Computed values

AlCu6Zn5 in No. 65 | HSE12s | theoretical energy band gap 0.00 eV
GaIr6Ru in No. 123, neutral ruthenium vacancy (V_Ru), 32-atom cell | HSE12 | electronic density of states near the Fermi level (within about 0.4 eV) 0.559 states/eV per atom